With HSE06-D3(BJ)//r2SCAN+rVV10, we obtain for the reaction Mo(CO)6 → Mo(CO)5* + CO at a full inhibitor layer of CF3COOH (bound by CF3COOH + OH* → C2O2F3* + H2O; 3.4 per nm²) on amorphous SiO2 with 4.1 OH/nm² (in-plane cell area 1.45 nm²) (remark: not checked against measurements; one patch of a glass that a learned potential made; the slab has a lower form) an E(adsorbed products) − E(separated reactants) of 1.03 eV and an overall reaction energy, separated reactants to separated products of 1.18 eV.
With HSE06, we obtain for Au(Hf) in triclinic HfO4Zr (P-1) (alloy with ordered site occupancies) (remark: a charge may not be stable) an emission bandwidth at 300 K for hole capture by a center of charge -2 of 0.73 eV.
With r2SCAN on r2SCAN+rVV10 geometries, we obtain for a C atom (bonded to 3 H and C; one of 2 alike) of intact adsorbed 3-hexyne on 0.25 ML O(hcp)/Ru(0001)-(2×2) (surface concentration Γ = 0.99 nm⁻²) an initial-state Bader charge of C (no core hole) of -0.01 e, a q_Bader(C) with the core hole (hole charge included) of -1.11 e and a change in adsorbate Bader electron population from the ground state to the core-hole state (overestimates electron transfer) of 0.51.
Calculations on the aqueous conversion of [Ti(NH2O)(OH)3(H2O)] (roughly octahedral, singlet, ligand bound by 1 O on N and 1 amine N) to [Ti(NH2O)(OH)3] (trigonal bipyramidal, singlet, ligand bound by 1 O on N and 1 amine N) (balanced by liquid water; ligand, in any protonation state: hydroxylamine) with PBE0-D3(BJ)/SMD//B3LYP-D4 with no outer waters (remark: not checked against measurements) yield a standard Gibbs energy change at 25 °C of -11.6 kJ mol⁻¹.
With r2SCAN-D4//ωB97X-D3(BJ), we obtain for gaseous IrCp(CO) (name: carbonyl(cyclopentadienyl)iridium) (remark: not checked against measurements; a ground state's spin is unsure) an IP_vert of 7.27 eV, an adiabatic ionization energy of 7.08 eV, an EA (vertical) of 1.28 eV and an EA_ad of 1.61 eV.
Calculations on orthorhombic Ge2W (Pnma) (structure optimized with r2SCAN, axes chosen so that c > a > b) with PBEsol + Boltzmann transport with a constant mean free path (remark: not checked against measurements) yield a transverse orbital magnetoresistance Δρ/ρ at Bλ = 100 T nm (averaged over three axes) of 3.0 %, a transverse orbital magnetoresistance Δρ/ρ at Bλ = 1000 T nm (averaged over three axes) of 81 %, a longitudinal Lorentz-force magnetoresistance Δρ/ρ_0 (three-axis mean, B × mean free path = 100 T nm) of 1.1 % and a longitudinal Lorentz-force magnetoresistance Δρ/ρ_0 (three-axis mean, B × mean free path = 1000 T nm) of 15 %.
Calculations on the reaction Ru(tmm)(CO)3 → C7H5O3Ru* + H* (by C-H scission; Ru(tmm)(CO)3 = tricarbonyl(trimethylenemethane)ruthenium) at a full inhibitor layer of butanal (bound by butanal → C4H7O* + ½ H2; 5.9 per nm²), less one molecule per cell, on bare Mo(110) surface (1.54 nm² surface unit cell, gas-phase pressure of 10 Pa) with transition-state theory on r2SCAN+rVV10 (remark: not checked against measurements; an unconfirmed saddle; the inhibitors move aside, over an unknown barrier; with estimated vibrations) yield an Arrhenius activation energy of the reaction from the adsorbed state at 250 °C of 1.82 eV, a log10 of the pre-exponential factor for the reaction from the adsorbed state in s⁻¹ at 250 °C of 10.6, a log10 of the rate constant from the adsorbed state in s⁻¹ at 250 °C of -6.9, a lg(k_rev/s⁻¹), T = 250 °C of -6.5 and a log10 of the reactive sticking probability at 250 °C of -21.9.
With LAK on r2SCAN geometries, we obtain for a Ga atom (bonded to 4 O; 2.82 Å from the defect) at interstitial H (charge -1; as a hydroxyl; nearest metals Ga at 2.3 Å, Zn at 2.5 Å, Ga at 2.7 Å, Ga at 2.8 Å and Zn at 3.0 Å) in low-density a-InGaZnO4 (ρ = 4.75 g/cm³) (remark: such values missed their lab check; a learned potential made the glass; it may ionize in a larger cell; metals trap two of the electrons, and in HSE06 such forms are almost never as stable as charge +1; includes a lasting rearrangement of the glass) a nuclear quadrupole coupling constant C_Q of ⁷¹Ga of -12.2 MHz.
Calculations on C(F) in rhombohedral FOY (R-3m) with r2SCAN with HSE06 band edges yield a zero-phonon line for electron capture in charge state +3 of 3.46 eV, a relaxation energy for electron capture in charge state +3 of 1.91 eV, an average phonon energy for electron capture in charge state +3 of 76 meV, a classical electron capture barrier for charge state +3 of 0.32 eV and a luminescence band width at 300 K for capture of an electron by the defect with charge +3 of 0.95 eV.
With rev-vdW-DF2, we obtain for antimony incorporated at one Si lattice site 2.7 Å beneath the IrSi(011) surface (Si-terminated) (indexed with b < a < c) (remark: this method missed its lab check on pure metals) an energy change on replacing one silicon atom with antimony drawn from gaseous SbH3 less 3/2 H2, the removed atom going to solid silicon of 0.04 eV.
With B2GP-PLYP-D3(BJ)//ωB97X-D3(BJ), we obtain for the loss of one Mg atom from Mg(NH2) to give NH2 in the gas phase (remark: not checked against measurements) a bond dissociation energy at 0 K of 1.94 eV.
With RPBE on rescaled r2SCAN geometries, we obtain for an extra H atom in amorphous MoN (mean over cells, most stable site half filled in equilibrium with ideal H2 gas) (remark: not checked against measurements; a learned potential made the glass) a log10 of the gas pressure in bar at 25 °C of 4.8, a log10 of the gas pressure in bar at 100 °C of 5.2 and a log10 of the gas pressure in bar at 400 °C of 6.0.
Calculations on an O atom (bonded to 1 In and 2 Ga; 2.95 Å from the defect) at an O vacancy holding one H (charge +1; as H on metal; the missing O was bonded to 1 In, 1 Ga and 1 Zn; nearest metals Ga at 2.0 Å, Zn at 2.0 Å, In at 2.2 Å, In at 3.2 Å and In at 3.3 Å) in amorphous oxide with a metal composition of In:Ga:Zn = 4:2:3 with r²SCAN (remark: not checked against measurements; a learned potential made the glass; includes a lasting rearrangement of the glass; without the cell's charged background, about 0.2 eV higher per unit of positive charge; with the core hole its sign may differ) yield an initial-state O 1s core-level binding energy shift relative to the O average in the defect-free film of 0.33 eV and an initial-state contribution to the O 1s binding energy shift, referenced to the same atom with no defect present of 0.23 eV.
With a mean-field microkinetic model on optB88-vdW//rev-vdW-DF2 (worse than guessing on published processes), we obtain for thermally activated (plasma-free) ALD of MoSi2 on tetragonal MoSi2(112) with Si termination, half-cycles in the order Mo(PF3)6, SiH4 (doses: 10 Pa for 2 s then 100 Pa for 10 s, with 5 s purges) (remark: this model missed its lab check; saturation is unsure, as dense layers rebuild the surface; no growth of MoSi2; that may be false, as this functional puts deposition too far uphill; not yet steady) a net Mo atom uptake per ALD cycle at 300 °C of 0.00 atoms/nm² and a net Si atom uptake per ALD cycle at 300 °C of 0.00 atoms/nm².
With ωB97M-V/SMD//B3LYP-D4, we obtain for the aqueous cleavage of the Zn-O bond of Zn(OH)(H2O)2-OGa(OH)2(H2O) (a cluster model of an oxide of In, Ga, Zn or Sn, such as IGZO or ITO) by F⁻ (plus 3 explicit H2O, etchant conc. 1 M, route beginning with attachment of the incoming group to the metal) (remark: this method missed its lab check; the metal has fewer neighbors than in many solids, so may react far more easily than its film; the metal may hold too few waters; ωB97M-V's barriers on metals are below measured ones; forms with a further bridge, which can be much lower, were left out) a maximum Gibbs energy rise from the reactants or any minimum to a later transition state at 25 °C of 29.5 kJ mol⁻¹ and a log10 of the pseudo-first-order Eyring rate constant per bond in s⁻¹ at 25 °C and 1 mol/L etchant of 7.6.
With r²SCAN, we obtain for Nb on Ir's site at the antiphase boundary on (110) in IrAl (Pm-3m) (with a shift of 1/2[1-11], after sliding sideways from the ideal structure) a niobium Bader net charge at the nearest site to the fault plane of 0.40 e, a nearest-neighbor distance of Nb on the site nearest the fault plane of 2.655 Å, a Bader charge on Nb in the bulk-like region far from the fault of -0.04 e, a d_NN(Nb) far from the fault of 2.651 Å and a relaxation volume Ω_rel in the bulk-like region distant from the fault of 6.2 Å3.